Relaxed structures from a DFT study of Gd on Al's site in InAl3P4 (P-43m)

They can include metastable forms and reference structures, such as a clean host or a free molecule. Learned potentials proposed many of the starting structures, and made any amorphous part.

A periodic cell (Al17GdIn6P24), relaxed in r2SCAN with forces of up to 0.13 eV/Å left:
48
Lattice="-5.5794 -5.5794 5.5794 -5.5794 5.5794 5.5794 -5.5794 0 -11.1589" pbc="T T T"
P -9.741 -1.508 -6.994
P -7.22 1.291 -6.905
Al -8.31 -2.809 -5.606
In -5.568 -0.04 -5.555
Al -8.434 2.768 -5.548
P -9.535 -4.275 -4.243
P -7.028 -1.476 -4.099
P -9.73 1.443 -4.087
Gd -11.168 -2.753 -2.778
Al -5.577 -2.791 -2.763
Al -2.791 -0.018 -2.792
Al -8.288 0.062 -2.782
Al -11.161 2.796 -2.788
P -7.028 -4.139 -1.453
P -12.595 1.446 -1.492
P -6.977 1.509 -1.457
P -9.693 4.12 -1.466
P -4.128 -1.453 -1.446
P -9.488 -1.304 -1.306
In -11.153 0.039 0.022
In -5.592 -0.005 0.001
Al -8.361 2.796 -0.009
Al -8.292 -2.791 0.052
P -9.675 -4.141 1.439
P -12.581 -1.505 1.413
P -7.031 4.127 1.444
P -1.469 -1.461 1.466
P -7.015 -1.437 1.506
P -4.131 1.441 1.453
P -9.7 1.492 1.468
Al -11.123 -2.792 2.747
Al -5.618 -2.794 2.831
Al -13.877 -0.065 2.781
Al -2.867 -0.069 2.798
Al -8.369 0.027 2.789
Al -5.581 2.79 2.764
P -7.066 -4.141 4.137
P -9.724 -1.437 4.071
P -7.04 1.494 4.108
P -4.132 4.106 4.103
Al -8.447 -2.792 5.526
In -11.146 -0.005 5.577
In -5.589 0.038 5.551
Al -8.378 2.796 5.587
In -5.596 5.543 5.557
P -7.248 -1.304 6.881
P -9.76 1.508 7.037
Al -8.449 0.06 8.36

A periodic cell (Al17GdIn6P24, charge +2), relaxed in r2SCAN with forces of up to 0.22 eV/Å left:
48
Lattice="-5.5794 -5.5794 5.5794 -5.5794 5.5794 5.5794 -5.5794 0 -11.1589" pbc="T T T"
P -7.055 -1.484 -9.631
P -7.37 1.139 -6.742
In -5.455 -0.023 -5.634
Al -8.38 -2.722 -5.433
Al -8.552 2.683 -5.423
P -6.859 -1.471 -4.163
P -9.823 1.359 -3.996
P -9.679 -3.499 -3.457
Al -8.192 0.012 -2.906
Al -2.785 -0.017 -2.853
Al -11.201 2.765 -2.699
Gd -11.931 -2.273 -2.221
P -9.304 -1.723 -1.705
P -15.236 -1.477 -1.465
P -4.067 -1.467 -1.499
P -6.969 1.459 -1.517
P -9.636 4.116 -1.528
P -12.68 1.412 -1.395
In -5.544 -0.024 -0.067
Al -8.284 2.803 -0.073
Al -8.163 -2.9 0.02
In -11.072 0 -0.003
P -9.66 -4.105 1.393
P -12.66 -1.449 1.369
P -6.995 -1.424 1.43
P -9.601 1.436 1.374
P -4.135 1.419 1.44
P -6.995 4.134 1.412
Al -11.161 -2.775 2.693
Al -5.591 2.774 2.74
Al -5.634 -2.788 2.781
Al -2.917 -0.092 2.814
Al -8.315 -0.001 2.766
Al -13.917 0.122 2.845
Al -11.068 2.746 2.767
P -9.698 -1.486 3.995
P -7.069 -4.124 4.103
P -12.431 1.389 4.135
P -7.01 1.476 4.099
P -4.178 -1.574 4.161
In -5.783 5.398 5.431
Al -8.483 -2.819 5.5
In -5.58 -0.01 5.524
In -11.038 -0.089 5.558
Al -8.352 2.783 5.554
P -7.358 -1.234 6.76
P -9.783 1.542 6.988
Al -8.502 0.138 8.292

A periodic cell (Al17GdIn6P24, charge +4), relaxed in r2SCAN with forces of up to 0.21 eV/Å left:
48
Lattice="-5.5794 -5.5794 5.5794 -5.5794 5.5794 5.5794 -5.5794 0 -11.1589" pbc="T T T"
P -7.354 1.023 -6.54
In -11.055 0.098 -5.675
In -5.359 -0.086 -5.48
Al -8.382 -2.729 -5.44
Al -8.5 2.764 -5.354
P -6.924 -1.491 -4.095
P -12.551 4.111 -4.072
P -9.782 1.385 -3.967
P -9.735 -3.649 -3.599
Al -8.305 -0.094 -2.813
Al -2.707 -0.015 -2.831
Al -5.596 2.742 -2.828
Gd -12.359 -2.729 -2.733
Al -11.169 2.8 -2.669
P -9.672 -1.911 -1.878
P -4.02 -1.457 -1.508
P -6.989 1.385 -1.476
P -9.618 4.102 -1.462
P -15.178 -1.438 -1.417
P -12.665 1.481 -1.376
Al -8.295 -2.854 -0.078
In -11.221 -0.019 0.022
In -5.464 -0.016 -0.045
In -0.055 -0.002 0
Al -8.264 2.762 -0.039
P -7.016 -1.416 1.352
P -9.626 1.401 1.354
P -6.952 4.119 1.421
P -9.616 -4.083 1.464
P -12.651 -1.448 1.485
P -3.969 1.484 1.498
Al -5.641 -2.753 2.708
Al -8.314 -0.008 2.719
Al -2.843 -0.153 2.822
Al -11.05 2.734 2.774
Al -5.514 2.827 2.764
Al -13.924 0.091 2.885
P -9.717 -1.441 4.001
P -6.998 1.497 4.04
P -6.983 -4.093 4.111
P -12.481 1.44 4.125
P -4.17 -1.551 4.152
Al -8.451 -2.79 5.413
Al -8.291 2.817 5.533
In -11.076 -0.024 5.554
P -7.434 -0.973 6.607
P -9.724 1.568 6.972
Al -8.494 0.223 8.399

A periodic cell (Al17GdIn6P24, charge -2), relaxed in r2SCAN with forces of up to 0.11 eV/Å left:
48
Lattice="-5.5794 -5.5794 5.5794 -5.5794 5.5794 5.5794 -5.5794 0 -11.1589" pbc="T T T"
P -7.044 -1.448 -9.689
P -9.74 -1.527 -6.993
P -7.273 1.239 -6.822
Al -8.302 -2.81 -5.581
In -5.522 -0.052 -5.561
In -11.148 -5.535 -5.53
Al -8.457 2.774 -5.538
P -9.519 -4.214 -4.172
P -6.997 -1.47 -4.105
P -9.74 1.44 -4.067
Gd -11.353 -2.768 -2.794
Al -8.288 0.022 -2.785
Al -2.779 -0.013 -2.798
Al -11.182 2.783 -2.788
P -4.112 -1.456 -1.456
P -12.597 1.443 -1.47
P -6.985 1.489 -1.465
P -9.678 4.115 -1.492
P -6.995 -4.144 -1.443
P -9.491 -1.392 -1.373
Al -8.268 -2.78 0.044
In -11.124 -0.047 -0.039
In -5.577 -0.005 -0.008
Al -8.353 2.805 -0.02
P -9.662 -4.126 1.442
P -12.587 -1.509 1.406
P -9.706 1.472 1.431
P -7.031 4.13 1.438
P -7.008 -1.42 1.502
P -4.128 1.449 1.461
Al -11.136 -2.784 2.747
Al -5.627 -2.794 2.83
Al -13.847 -0.059 2.78
Al -2.861 -0.062 2.805
Al -8.377 0.032 2.773
Al -11.14 2.785 2.805
Al -5.583 2.795 2.777
P -7.059 -4.142 4.144
P -9.727 -1.447 4.056
P -7.049 1.49 4.104
P -4.142 4.134 4.122
Al -8.435 -2.805 5.529
In -5.57 0.05 5.545
In -11.12 -0.014 5.577
Al -8.363 2.789 5.598
P -7.307 -1.225 6.822
P -9.768 1.528 7.04
Al -8.45 0.094 8.37

A periodic cell (Al17GdIn6P24, charge -1, atomic moments summing to 0.2 μB), relaxed in r2SCAN with forces of up to 0.12 eV/Å left:
48
Lattice="-5.5794 -5.5794 5.5794 -5.5794 5.5794 5.5794 -5.5794 0 -11.1589" pbc="T T T"
P -9.739 -1.521 -6.992
P -7.24 1.287 -6.904
Al -8.303 -2.808 -5.598
In -5.565 -0.036 -5.569
Al -8.44 2.773 -5.557
P -9.514 -4.259 -4.221
P -7.023 -1.469 -4.101
P -9.729 1.449 -4.085
Gd -11.193 -2.755 -2.777
Al -5.578 -2.791 -2.765
Al -2.791 -0.018 -2.793
Al -8.286 0.063 -2.785
Al -11.165 2.794 -2.791
P -12.592 1.448 -1.49
P -6.979 1.515 -1.457
P -9.69 4.121 -1.476
P -7.025 -4.138 -1.447
P -4.123 -1.456 -1.447
P -9.472 -1.32 -1.326
In -11.15 0.006 -0.003
In -5.597 -0.008 -0.005
Al -8.367 2.799 -0.012
Al -8.288 -2.788 0.054
P -9.675 -4.139 1.44
P -12.581 -1.517 1.408
P -4.134 1.441 1.449
P -7.034 4.124 1.446
P -1.469 -1.454 1.466
P -7.016 -1.43 1.513
P -9.711 1.484 1.456
Al -11.122 -2.789 2.75
Al -5.621 -2.795 2.83
Al -13.861 -0.07 2.782
Al -2.875 -0.072 2.795
Al -8.372 0.037 2.788
Al -5.58 2.788 2.768
P -7.067 -4.144 4.137
P -9.724 -1.432 4.067
P -7.034 1.484 4.116
P -4.14 4.12 4.106
Al -8.448 -2.796 5.524
In -11.142 -0.007 5.58
In -5.579 0.021 5.569
Al -8.37 2.792 5.591
In -5.586 5.571 5.583
P -7.269 -1.301 6.881
P -9.762 1.516 7.037
Al -8.45 0.068 8.363

A periodic cell (Al17GdIn6P24, charge +1, atomic moments summing to 0.6 μB), relaxed in r2SCAN with forces of up to 0.12 eV/Å left:
48
Lattice="-5.5794 -5.5794 5.5794 -5.5794 5.5794 5.5794 -5.5794 0 -11.1589" pbc="T T T"
P -7.042 -1.47 -9.676
P -9.725 -1.509 -6.987
P -7.125 1.353 -6.974
Al -8.263 -2.797 -5.612
In -5.539 -0.018 -5.587
Al -8.378 2.765 -5.569
P -9.439 -4.366 -4.301
P -7 -1.454 -4.12
P -9.689 1.447 -4.1
Gd -11.166 -2.734 -3.065
Al -8.294 0.028 -2.774
Al -2.786 -0.019 -2.778
Al -5.542 2.745 -2.821
Al -11.131 2.792 -2.796
P -7.017 -4.14 -1.457
P -12.565 1.435 -1.491
P -9.672 4.106 -1.467
P -4.122 -1.462 -1.45
P -9.549 -1.383 -1.375
P -6.989 1.477 -1.446
Al -8.314 -2.806 0.03
In -11.131 -0.008 0.005
In -5.589 -0.025 0
Al -8.355 2.782 -0.003
P -9.662 -4.152 1.447
P -12.546 -1.527 1.421
P -7.035 -1.441 1.485
P -4.138 1.425 1.471
P -9.698 1.467 1.452
P -7.037 4.118 1.461
Al -5.633 -2.772 2.828
Al -13.828 -0.104 2.803
Al -2.836 -0.052 2.819
Al -8.376 0.012 2.78
Al -11.143 2.779 2.796
Al -5.583 2.788 2.768
P -9.744 -1.429 4.075
P -7.064 1.49 4.112
P -4.118 4.098 4.108
P -7.054 -4.133 4.159
Al -8.489 -2.821 5.52
In -5.544 0.073 5.534
In -11.161 -0.01 5.589
Al -8.385 2.802 5.603
In -5.606 5.516 5.561
P -7.37 -1.165 6.779
P -9.787 1.522 7.035
Al -8.488 0.113 8.402

A periodic cell (Al17GdIn6P24, charge +3, atomic moments summing to 0.6 μB), relaxed in r2SCAN with forces of up to 0.27 eV/Å left:
48
Lattice="-5.5794 -5.5794 5.5794 -5.5794 5.5794 5.5794 -5.5794 0 -11.1589" pbc="T T T"
P -7.375 1.066 -6.604
In -5.404 -0.067 -5.543
Al -8.387 -2.716 -5.428
Al -8.539 2.723 -5.364
P -6.889 -1.487 -4.118
P -12.595 4.101 -4.064
P -9.816 1.367 -3.973
P -9.719 -3.531 -3.495
Al -8.236 -0.028 -2.858
Al -2.748 -0.014 -2.845
Al -11.199 2.776 -2.678
Gd -12.114 -2.441 -2.407
P -9.462 -1.805 -1.776
P -15.192 -1.485 -1.467
P -4.042 -1.47 -1.512
P -6.972 1.424 -1.496
P -9.635 4.107 -1.498
P -12.685 1.437 -1.377
In -5.501 -0.028 -0.063
Al -8.28 2.776 -0.06
Al -8.212 -2.881 -0.015
In -11.132 -0.039 -0.02
P -9.64 -4.092 1.43
P -12.66 -1.441 1.423
P -7.002 -1.418 1.393
P -9.621 1.404 1.353
P -6.984 4.127 1.409
P -4.073 1.441 1.454
Al -11.166 -2.798 2.726
Al -5.63 -2.759 2.748
Al -8.316 -0.005 2.741
Al -5.564 2.79 2.73
Al -2.864 -0.091 2.802
Al -11.059 2.727 2.768
Al -13.934 0.115 2.868
P -9.692 -1.472 4.008
P -7.02 -4.106 4.104
P -4.153 -1.548 4.148
P -12.457 1.407 4.131
P -7.008 1.493 4.061
In -5.728 5.427 5.444
Al -8.452 -2.818 5.482
In -5.518 0.059 5.479
Al -8.327 2.795 5.543
In -11.06 -0.068 5.55
P -7.393 -1.077 6.67
P -9.769 1.557 6.974
Al -8.51 0.197 8.34

A periodic cell (Al35GdIn12P48), relaxed in r2SCAN:
96
Lattice="5.5794 11.1589 5.5794 5.5794 5.5794 -11.1589 -5.5794 11.1589 -5.5794" pbc="T T T"
Al 0 13.949 -13.949
P 4.098 12.628 -12.63
P 1.452 15.294 -12.617
In 0 11.167 -11.167
Al 2.782 13.953 -11.164
In -0.01 16.714 -11.126
Al 2.849 19.539 -11.111
P 3.937 9.853 -9.851
P 1.424 12.658 -9.717
P -1.475 15.269 -9.687
P 4.13 15.276 -9.713
P 1.466 18.194 -9.706
P 4.161 20.867 -9.673
Gd 5.579 8.359 -8.358
Al -2.776 11.157 -8.378
Al 2.717 11.203 -8.381
Al 5.58 13.941 -8.371
Al 0 13.968 -8.382
Al 2.793 16.727 -8.376
Al 0.003 19.524 -8.375
Al 5.58 19.515 -8.372
Al 2.789 22.31 -8.366
Al 8.361 22.306 -8.372
P -1.416 12.612 -7.082
P 6.996 20.861 -7.066
P 1.448 9.697 -7.032
P 4.112 12.607 -7.047
P 1.458 15.281 -7.041
P 7.032 15.273 -7.03
P 4.115 18.19 -7.048
P 9.688 18.194 -7.038
P 1.451 20.858 -7.035
P 4.114 23.78 -7.042
P 3.906 6.877 -6.885
P 7.23 9.866 -6.886
In -0.01 5.586 -5.571
Al -2.783 8.361 -5.579
In -0.005 11.161 -5.583
Al -2.723 13.939 -5.635
Al 2.784 13.94 -5.585
Al 8.374 13.947 -5.574
In 0.007 16.742 -5.592
In 5.565 16.731 -5.584
Al 2.795 19.525 -5.587
Al 8.308 19.534 -5.626
Al 2.716 8.354 -5.519
In 5.575 11.194 -5.545
P -3.924 12.463 -4.279
P 1.421 7.016 -4.067
P -1.413 9.665 -4.134
P 4.12 9.693 -4.13
P 1.455 12.611 -4.124
P 7.036 12.635 -4.095
P -1.44 15.282 -4.135
P 4.116 15.269 -4.131
P 9.701 15.29 -4.121
P 1.47 18.185 -4.136
P 7.03 18.182 -4.129
P 4.131 20.861 -4.137
Al 2.786 5.569 -2.777
Al -0.006 8.356 -2.771
Al -2.728 11.1 -2.801
Al 2.774 11.137 -2.794
Al 0.003 13.943 -2.787
Al 5.545 13.929 -2.779
Al 2.791 16.727 -2.794
Al 8.291 16.669 -2.78
Al -2.71 16.788 -2.783
Al 0.039 19.541 -2.81
Al 5.578 19.522 -2.796
P 4.121 7.04 -1.462
P -1.457 12.609 -1.456
P 4.094 12.594 -1.463
P 1.454 15.282 -1.453
P -1.406 18.248 -1.46
P 4.118 18.192 -1.465
P 1.482 20.852 -1.475
P 1.451 4.112 -1.448
P 1.453 9.688 -1.448
P 6.974 15.238 -1.438
In -0.002 5.616 -0.033
Al 2.794 8.364 0.004
In 0.011 11.159 0
In 5.58 11.167 -0.005
Al 2.784 13.94 0.001
Al 8.359 13.942 0.001
In 0.001 16.744 -0.001
In 0.002 22.289 -0.038
P 4.137 9.698 1.447
P 1.467 7.026 1.462
P 1.465 12.606 1.464
P 7.037 12.612 1.463
P 4.118 15.275 1.455
P 1.46 18.196 1.459
Al 2.794 11.14 2.788
Al 5.574 13.941 2.791

A periodic cell (Al17GdIn6P24, charge +1, net moment 1 μB), relaxed in HSE06:
48
Lattice="-5.5794 -5.5794 5.5794 -5.5794 5.5794 5.5794 -5.5794 0 -11.1589" pbc="T T T"
P -9.702 -1.525 -7.009
P -7.127 1.342 -6.963
Al -8.278 -2.829 -5.596
In -5.539 -0.03 -5.58
In -11.056 0.072 -5.649
Al -8.376 2.758 -5.564
In -11.145 5.53 -5.591
P -9.527 -4.275 -4.225
P -6.997 -1.469 -4.122
P -9.684 1.443 -4.087
P -12.6 4.109 -4.117
Gd -11.237 -2.626 -2.992
Al -8.279 0.017 -2.773
Al -2.783 -0.031 -2.784
Al -11.138 2.787 -2.791
Al -5.558 2.753 -2.836
P -7.02 -4.148 -1.451
P -12.561 1.425 -1.485
P -9.677 4.103 -1.463
P -4.118 -1.469 -1.446
P -9.531 -1.374 -1.351
P -6.978 1.471 -1.447
Al -8.308 -2.816 0.039
In -11.128 -0.004 0.02
In -5.582 -0.03 -0.001
Al -8.353 2.776 -0.008
P -9.669 -4.159 1.45
P -12.57 -1.504 1.423
P -7.027 -1.442 1.486
P -4.121 1.415 1.464
P -9.696 1.469 1.457
P -7.028 4.104 1.46
Al -5.634 -2.778 2.827
Al -13.87 -0.074 2.793
Al -2.81 -0.064 2.806
Al -8.378 0.005 2.777
Al -11.148 2.774 2.806
Al -5.561 2.781 2.763
P -7.039 -4.157 4.148
P -9.753 -1.435 4.065
P -7.056 1.473 4.118
P -4.112 4.091 4.107
Al -8.496 -2.854 5.476
In -11.167 -0.015 5.584
Al -8.377 2.8 5.605
P -7.416 -1.107 6.676
P -9.786 1.513 7.03
Al -8.492 0.115 8.408

A periodic cell (Al17GdIn6P24), relaxed in HSE06 with forces of up to 0.12 eV/Å left:
48
Lattice="-5.5794 -5.5794 5.5794 -5.5794 5.5794 5.5794 -5.5794 0 -11.1589" pbc="T T T"
P -9.741 -1.509 -6.994
P -7.226 1.273 -6.881
Al -8.307 -2.81 -5.608
In -5.562 -0.049 -5.551
Al -8.439 2.767 -5.546
P -9.526 -4.295 -4.266
P -7.027 -1.473 -4.097
P -9.734 1.442 -4.088
Gd -11.169 -2.76 -2.781
Al -5.576 -2.791 -2.764
Al -2.791 -0.013 -2.791
Al -8.292 0.063 -2.78
Al -11.163 2.793 -2.789
P -7.027 -4.138 -1.45
P -12.59 1.441 -1.486
P -6.979 1.506 -1.457
P -9.691 4.12 -1.47
P -4.126 -1.452 -1.448
P -9.482 -1.29 -1.287
In -11.147 0.04 0.034
In -5.587 -0.005 -0.003
Al -8.36 2.798 -0.009
Al -8.29 -2.789 0.057
P -9.679 -4.139 1.44
P -12.581 -1.505 1.413
P -7.034 4.13 1.446
P -1.468 -1.455 1.467
P -7.008 -1.433 1.503
P -4.135 1.44 1.452
P -9.695 1.494 1.472
Al -11.126 -2.79 2.75
Al -5.616 -2.794 2.828
Al -13.874 -0.063 2.777
Al -2.869 -0.067 2.802
Al -8.369 0.024 2.788
Al -5.586 2.79 2.763
P -7.064 -4.139 4.139
P -9.728 -1.434 4.074
P -7.045 1.494 4.107
P -4.132 4.104 4.097
Al -8.45 -2.789 5.524
In -5.59 0.04 5.543
In -5.595 5.536 5.548
In -11.151 -0.006 5.577
Al -8.378 2.799 5.589
P -7.256 -1.287 6.863
P -9.762 1.504 7.034
Al -8.448 0.063 8.357

A periodic cell (Al17GdIn6P24, charge -1, net moment 1 μB), relaxed in HSE06 with forces of up to 0.12 eV/Å left:
48
Lattice="-5.5794 -5.5794 5.5794 -5.5794 5.5794 5.5794 -5.5794 0 -11.1589" pbc="T T T"
P -9.741 -1.515 -6.992
P -7.247 1.27 -6.877
Al -8.302 -2.806 -5.601
In -5.56 -0.043 -5.563
Al -8.444 2.774 -5.551
P -9.508 -4.276 -4.245
P -7.018 -1.47 -4.1
P -9.734 1.444 -4.087
Gd -11.202 -2.767 -2.781
Al -5.573 -2.791 -2.765
Al -2.791 -0.01 -2.792
Al -8.29 0.057 -2.784
Al -11.166 2.791 -2.791
P -12.588 1.444 -1.485
P -6.981 1.506 -1.457
P -9.689 4.12 -1.474
P -7.021 -4.139 -1.448
P -4.122 -1.452 -1.448
P -9.47 -1.312 -1.308
In -11.143 0.012 0.007
In -5.589 -0.005 -0.005
Al -8.361 2.8 -0.011
Al -8.283 -2.788 0.057
P -9.679 -4.135 1.44
P -12.581 -1.511 1.409
P -7.036 4.131 1.447
P -1.469 -1.453 1.467
P -7.008 -1.427 1.508
P -4.137 1.441 1.452
P -9.703 1.486 1.459
Al -11.128 -2.787 2.753
Al -5.617 -2.794 2.828
Al -13.863 -0.068 2.78
Al -2.872 -0.068 2.798
Al -8.372 0.032 2.787
Al -5.586 2.789 2.767
P -7.061 -4.141 4.139
P -9.729 -1.433 4.07
P -7.041 1.487 4.112
P -4.139 4.117 4.102
Al -8.45 -2.796 5.524
In -11.147 -0.007 5.578
In -5.586 0.03 5.558
Al -8.373 2.793 5.592
In -5.586 5.561 5.575
P -7.276 -1.282 6.861
P -9.764 1.508 7.034
Al -8.447 0.071 8.362

A periodic cell (Al17GdIn6P24, charge +2), relaxed in HSE06 with forces of up to 0.17 eV/Å left:
48
Lattice="-5.5794 -5.5794 5.5794 -5.5794 5.5794 5.5794 -5.5794 0 -11.1589" pbc="T T T"
P -7.053 -1.49 -9.63
P -9.753 -1.579 -6.984
P -7.367 1.135 -6.744
In -5.442 -0.014 -5.636
Al -8.375 -2.722 -5.417
Al -8.553 2.675 -5.422
P -6.843 -1.467 -4.168
P -9.825 1.357 -3.991
P -9.665 -3.47 -3.437
Al -8.187 0.007 -2.911
Al -2.793 -0.013 -2.855
Al -11.197 2.762 -2.695
Gd -11.912 -2.285 -2.242
P -9.289 -1.744 -1.729
P -15.223 -1.48 -1.467
P -4.065 -1.469 -1.492
P -6.969 1.456 -1.519
P -9.631 4.123 -1.542
P -12.683 1.412 -1.389
In -5.545 -0.023 -0.062
Al -8.289 2.805 -0.083
Al -8.159 -2.902 0.018
In -11.102 0.026 0.025
P -9.658 -4.093 1.397
P -12.67 -1.441 1.364
P -6.997 -1.425 1.434
P -9.595 1.441 1.377
P -4.131 1.417 1.445
P -7.006 4.124 1.42
Al -11.17 -2.773 2.686
Al -5.582 2.777 2.739
Al -5.634 -2.783 2.79
Al -2.923 -0.1 2.818
Al -8.321 -0.006 2.769
Al -13.919 0.138 2.837
Al -11.065 2.745 2.772
P -9.708 -1.492 3.992
P -7.074 -4.124 4.104
P -12.426 1.381 4.139
P -7.012 1.482 4.088
In -5.803 5.364 5.397
Al -8.491 -2.82 5.499
In -5.577 0.002 5.518
In -11.039 -0.099 5.573
Al -8.353 2.775 5.559
P -7.363 -1.226 6.749
P -9.791 1.547 6.994
Al -8.504 0.142 8.29

A periodic cell (Al17GdIn6P24, charge +4), relaxed in HSE06 with forces of up to 0.11 eV/Å left:
48
Lattice="-5.5794 -5.5794 5.5794 -5.5794 5.5794 5.5794 -5.5794 0 -11.1589" pbc="T T T"
P -7.355 1.013 -6.538
In -11.044 0.11 -5.692
In -5.341 -0.085 -5.476
Al -8.381 -2.727 -5.425
Al -8.49 2.774 -5.351
P -6.912 -1.486 -4.096
P -12.547 4.109 -4.073
P -9.769 1.379 -3.974
P -9.738 -3.638 -3.59
Gd -12.345 -2.748 -2.755
Al -8.309 -0.109 -2.808
Al -2.72 -0.01 -2.826
Al -5.596 2.74 -2.821
Al -11.153 2.8 -2.677
P -9.686 -1.925 -1.9
P -4.028 -1.45 -1.491
P -6.996 1.378 -1.476
P -9.609 4.108 -1.473
P -15.173 -1.448 -1.423
P -12.66 1.498 -1.375
Al -8.303 -2.846 -0.096
In -11.244 0.013 0.046
In -5.473 -0.007 -0.034
Al -8.268 2.762 -0.043
P -7.022 -1.423 1.348
P -9.627 1.402 1.355
P -6.967 4.115 1.432
P -9.61 -4.068 1.466
P -12.645 -1.44 1.495
P -3.976 1.491 1.503
Al -5.637 -2.75 2.709
Al -8.318 -0.013 2.719
Al -2.851 -0.155 2.811
Al -11.041 2.737 2.781
Al -5.518 2.826 2.764
Al -13.923 0.107 2.882
P -9.721 -1.439 4.007
P -7.007 1.497 4.04
P -6.978 -4.095 4.111
P -12.469 1.437 4.134
P -4.156 -1.556 4.155
Al -8.459 -2.798 5.407
Al -8.299 2.814 5.54
In -5.65 5.53 5.533
In -11.079 -0.033 5.573
P -7.433 -0.962 6.591
P -9.719 1.561 6.981
Al -8.487 0.223 8.409

A periodic cell (Al17GdIn6P24, charge -2), relaxed in HSE06 with forces of up to 0.13 eV/Å left:
48
Lattice="-5.5794 -5.5794 5.5794 -5.5794 5.5794 5.5794 -5.5794 0 -11.1589" pbc="T T T"
P -7.263 1.24 -6.823
Al -8.306 -2.81 -5.589
In -11.141 -5.526 -5.531
In -5.532 -0.068 -5.548
Al -8.458 2.778 -5.548
P -9.505 -4.208 -4.162
P -7.014 -1.485 -4.092
P -9.732 1.447 -4.065
Gd -11.348 -2.773 -2.796
Al -8.29 0.024 -2.777
Al -2.787 -0.015 -2.811
Al -11.186 2.783 -2.793
P -7.009 -4.128 -1.452
P -12.587 1.44 -1.466
P -6.987 1.502 -1.461
P -9.687 4.114 -1.493
P -4.101 -1.455 -1.445
P -9.495 -1.402 -1.382
In -11.126 -0.054 -0.034
In -5.583 -0.006 -0.012
Al -8.359 2.812 -0.016
Al -8.27 -2.77 0.05
P -9.67 -4.122 1.436
P -12.588 -1.519 1.408
P -9.717 1.475 1.427
P -7.022 4.129 1.437
P -7.004 -1.418 1.514
P -1.458 -1.442 1.458
P -4.129 1.44 1.452
Al -11.131 -2.778 2.754
Al -5.622 -2.8 2.831
Al -13.846 -0.066 2.783
Al -2.854 -0.058 2.8
Al -8.385 0.037 2.77
Al -11.134 2.793 2.813
Al -5.578 2.786 2.771
P -7.062 -4.154 4.134
P -9.718 -1.446 4.069
P -7.046 1.487 4.099
P -4.154 4.138 4.119
P -4.162 -1.516 4.162
Al -8.427 -2.814 5.531
In -5.566 0.059 5.548
In -11.132 -0.006 5.567
Al -8.359 2.777 5.603
P -7.304 -1.225 6.824
P -9.771 1.516 7.039
Al -8.447 0.094 8.375

A periodic cell (Al17GdIn6P24, charge +3, net moment 1 μB), relaxed in HSE06:
48
Lattice="-5.5794 -5.5794 5.5794 -5.5794 5.5794 5.5794 -5.5794 0 -11.1589" pbc="T T T"
P -9.725 -1.555 -7.001
P -7.379 1.057 -6.595
In -5.386 -0.061 -5.541
Al -8.378 -2.711 -5.413
Al -8.533 2.732 -5.362
P -6.87 -1.482 -4.12
P -12.592 4.096 -4.065
P -9.808 1.369 -3.971
P -9.71 -3.529 -3.493
Al -8.239 -0.042 -2.858
Al -2.761 -0.01 -2.843
Al -11.186 2.779 -2.679
Gd -12.105 -2.498 -2.477
P -9.476 -1.825 -1.803
P -15.186 -1.486 -1.465
P -4.048 -1.469 -1.5
P -6.98 1.421 -1.497
P -9.624 4.114 -1.509
P -12.681 1.455 -1.37
In -5.508 -0.021 -0.057
Al -8.286 2.778 -0.064
Al -8.222 -2.873 -0.027
In -11.17 -0.018 0
P -9.623 1.401 1.349
P -9.637 -4.077 1.435
P -12.663 -1.433 1.435
P -7.006 -1.421 1.395
P -6.995 4.121 1.419
P -4.069 1.442 1.46
Al -11.169 -2.798 2.729
Al -8.32 -0.006 2.743
Al -5.558 2.796 2.731
Al -5.627 -2.756 2.752
Al -2.87 -0.102 2.803
Al -11.052 2.724 2.774
Al -13.927 0.129 2.868
P -9.696 -1.471 4.012
P -7.019 -4.11 4.103
P -12.447 1.405 4.144
P -7.008 1.498 4.055
In -5.744 5.394 5.414
Al -8.457 -2.824 5.474
In -5.505 0.079 5.468
Al -8.331 2.789 5.547
In -11.06 -0.076 5.571
P -7.406 -1.048 6.646
P -9.766 1.555 6.984
Al -8.505 0.201 8.358

A periodic cell (Al17GdIn6P24, charge +1, net moment 1 μB), relaxed in DD-RSH-CAM with forces of up to 0.14 eV/Å left:
48
Lattice="-5.5794 -5.5794 5.5794 -5.5794 5.5794 5.5794 -5.5794 0 -11.1589" pbc="T T T"
P -9.716 -1.521 -6.999
P -7.127 1.36 -6.982
Al -8.262 -2.805 -5.612
In -5.552 -0.02 -5.577
In -11.1 0.075 -5.635
Al -8.378 2.757 -5.565
P -9.445 -4.35 -4.281
P -7.005 -1.472 -4.108
P -9.687 1.449 -4.087
P -12.621 4.111 -4.101
Gd -11.186 -2.707 -3.062
Al -8.285 0.029 -2.771
Al -2.786 -0.023 -2.783
Al -11.131 2.8 -2.796
P -7.033 -4.137 -1.459
P -12.554 1.438 -1.493
P -6.981 1.486 -1.451
P -9.677 4.11 -1.458
P -4.119 -1.46 -1.449
P -9.545 -1.39 -1.388
Al -8.315 -2.798 0.033
In -11.123 -0.011 0.006
In -5.59 -0.024 0.002
Al -8.355 2.779 -0.006
P -9.658 -4.151 1.444
P -12.548 -1.531 1.42
P -7.032 -1.446 1.495
P -4.129 1.424 1.474
P -9.7 1.477 1.456
P -7.036 4.109 1.462
Al -11.114 -2.83 2.754
Al -5.632 -2.78 2.83
Al -13.833 -0.109 2.803
Al -2.829 -0.054 2.819
Al -8.38 0.013 2.775
Al -11.144 2.777 2.809
Al -5.583 2.778 2.767
P -9.737 -1.43 4.076
P -7.073 1.486 4.115
P -4.114 4.083 4.102
P -7.054 -4.143 4.152
Al -8.488 -2.833 5.511
In -11.167 -0.008 5.584
Al -8.389 2.805 5.605
In -5.594 5.517 5.558
P -7.402 -1.133 6.752
P -9.785 1.519 7.035
Al -8.496 0.122 8.417
